Relaxed structures from a DFT study of O on Se's site in free-standing monolayer WSe2 (2H) under 2% biaxial compression

They can include metastable forms and reference structures, such as a clean host or a free molecule. Learned potentials proposed many of the starting structures, and made any amorphous part.

A slab (OSe71W36, charge -1, net moment 1 μB), relaxed in HSE06:
108
Lattice="19.3288 0 0 -9.6644 16.7392 0 0 0 19" pbc="T T F"
Se 0 1.861 7.679
Se 3.23 1.869 7.871
Se 6.445 1.866 7.926
Se 9.667 1.866 7.94
Se 12.886 1.865 7.926
Se 16.102 1.877 7.866
Se -1.629 4.645 7.863
Se 1.626 4.65 7.877
Se 8.056 4.648 7.94
Se 4.849 4.653 7.917
Se 11.274 4.653 7.948
Se 14.494 4.653 7.908
Se -3.225 7.441 7.925
Se 3.228 7.44 7.926
Se 6.448 7.447 7.942
Se 12.886 7.439 7.946
Se 0.003 7.45 7.902
Se -4.829 10.226 7.939
Se -1.614 10.227 7.927
Se 1.614 10.232 7.936
Se 4.843 10.225 7.932
Se 8.05 10.222 7.939
Se -6.445 13.018 7.927
Se -3.221 13.023 7.931
Se 0 13.02 7.936
Se 3.224 13.014 7.934
Se 6.447 13.017 7.925
Se 9.668 13.01 7.917
Se -8.06 15.8 7.873
Se -4.817 15.803 7.894
Se -1.615 15.807 7.927
Se 1.609 15.812 7.94
Se 4.831 15.802 7.899
Se 8.061 15.795 7.865
Se 9.665 7.44 7.953
Se 11.276 10.228 7.952
W -0.009 0.099 9.489
W -1.524 2.741 9.487
W 1.525 2.736 9.489
W 3.221 0.003 9.559
W 9.652 0.004 9.622
W 12.911 0.003 9.606
W 16.127 0.007 9.556
W 4.811 2.792 9.594
W 8.052 2.789 9.625
W 11.285 2.787 9.625
W 14.519 2.799 9.593
W -0.01 5.562 9.557
W 3.225 5.56 9.594
W 6.443 5.575 9.625
W 9.655 5.578 9.635
W 12.909 5.57 9.624
W 16.115 5.553 9.593
W -4.826 8.364 9.625
W -1.602 8.358 9.606
W 1.609 8.357 9.607
W 4.828 8.37 9.625
W 8.055 8.372 9.635
W 11.277 8.365 9.635
W -6.433 11.168 9.625
W -3.218 11.157 9.622
W -0.01 11.156 9.619
W 3.24 11.153 9.622
W 6.445 11.16 9.624
W 9.654 11.167 9.624
W 1.614 13.946 9.619
W -8.065 13.967 9.594
W -4.841 13.967 9.607
W -1.612 13.952 9.619
W 4.841 13.958 9.606
W 8.072 13.967 9.592
W -3.235 16.736 9.607
O -0.002 1.861 10.527
Se 3.128 1.865 11.233
Se 16.205 1.871 11.234
Se -1.573 4.558 11.237
Se 1.57 4.565 11.226
Se -8.106 15.889 11.231
Se 8.107 15.886 11.237
Se 6.41 1.862 11.295
Se 9.667 1.861 11.31
Se 12.921 1.861 11.293
Se 4.816 4.634 11.294
Se 8.044 4.641 11.32
Se 11.286 4.646 11.311
Se 14.529 4.633 11.301
Se -3.204 7.412 11.294
Se 0.003 7.399 11.277
Se 3.207 7.412 11.293
Se 6.436 7.441 11.317
Se 9.665 7.44 11.321
Se 12.898 7.432 11.314
Se -4.825 10.228 11.311
Se -1.61 10.212 11.305
Se 1.61 10.218 11.297
Se 4.839 10.227 11.318
Se 8.049 10.236 11.32
Se 11.276 10.241 11.307
Se -3.231 13.033 11.303
Se 0 13.02 11.303
Se 3.235 13.025 11.299
Se 6.461 13.05 11.293
Se 9.667 13.049 11.293
Se -6.459 13.05 11.294
Se -4.861 15.828 11.288
Se -1.629 15.811 11.307
Se 1.623 15.817 11.292
Se 4.875 15.828 11.278
